DFT results

formula & space group & functional & result \\
\hline
KLiFeCl5 & C2/c & r²SCAN+U+rVV10 & mean spins with what they induce (Fe) 5 μB \\
RuRh$_{2}$Pt & I$\bar{4}$m2 & r2SCAN & electrons per atom (filled shells, Ru 4d) 7.2; band centre from the Fermi level (filled shells, Ru 4d) -2.91 eV; electrons per atom (filled shells, Rh 4d) 8.2; band centre from the Fermi level (filled shells, Rh 4d) -3.09 eV; electrons per atom (filled shells, Pt 5d) 8.8; band centre from the Fermi level (filled shells, Pt 5d) -4.25 eV \\
Na$_{2}$CeCuF$_{8}$ & P$\bar{1}$ & r²SCAN+U & energy above hull 39 meV/atom; density 4.16 g/cm³ \\
BaLaPd2Sn4 & Amm2 & r2SCAN & permittivity at 633 nm (ε1) 0.87; permittivity at 633 nm (ε2) 14 \\
Ba$_{4}$Pd$_{3}$ThO$_{12}$ & R$\bar{3}$m & r²SCAN+SOC & r2SCAN gap with the coupling 2.16 eV \\
C14H18N4O2S2Si & C2 & r²SCAN+rVV10 & elastic constant (C44) 0.2 GPa; elastic constant (C55) 6.4 GPa; elastic constant (C66) 6.3 GPa; elastic constant (C15) -3.2 GPa; elastic constant (C25) -2.5 GPa; elastic constant (C35) 0.7 GPa \\
Fe5Zn3 & Cmmm & r2SCAN & permittivity at 633 nm (ε1) -8.7; permittivity at 633 nm (ε2) 21 \\
La$_{3}$YSb$_{2}$ & Ibam & r²SCAN+rVV10 & magnetisation 0.085 T; spin polarisation at Fermi level -7 % \\
Ca$_{2}$HgO$_{2}$Br$_{2}$ & C2/m & r2SCAN & electron mass (at 10° from a) 0.45 m_e; electron mass (at 10° from the normal to the ab plane) 0.57 m_e; electron mass (along b) 0.71 m_e \\
Rb2UTe2Se & C2/m, #12 & r²SCAN+rVV10 & calculated least direct gap 0.38 eV \\
Zr$_{3}$Mn$_{8}$Al & Cm & r2SCAN & log moment slope with log volume 1.41; hydrostatic bulk modulus 70.9 GPa \\
C$_{15}$H$_{13}$Cl$_{2}$N$_{5}$Zn & C2/c & r²SCAN+rVV10 & hole mass (at 9° from the normal to the ab plane) 3.4 m_e; hole mass (along b) 6.9 m_e; hole mass (at 9° from a) 28 m_e \\